DFT results

vacant O site near the boundary between non-crystalline Al2O3 and non-crystalline InGa3Zn2O8, distance to interface 2 = 3.9 Å, in a-InGa3Zn2O8, nearest neighbors 2 × Ga, 1 × Zn
functional: DFT (r2SCAN)
remark: one site in one model; a metastable level in HSE06; the glass itself may hold the carrier; the same calculation in HSE06 missed its lab check
ε(+1/0) − E_VBM, a-InGa3Zn2O8: 1.05 eV

O vacancy plus added NH near the interface between amorphous HfO2 and the amorphous InGa3Zn2O8 beneath it, 0.7 angstroms inside the InGa3Zn2O8 (amorphous) from interface 1
functional: hybrid DFT (HSE06)
remark: one site in one model; a metastable level; the glass itself may hold the carrier; the passivant doesn't stay bonded at the defect; includes a wider rearrangement of the stack; this method missed its lab check
ε(+4/+3) − E_VBM, a-InGa3Zn2O8: 2.21 eV
ε(+3/+2) − E_VBM, a-InGa3Zn2O8: 2.44 eV
ε(+2/+1) − E_VBM, a-InGa3Zn2O8: 2.45 eV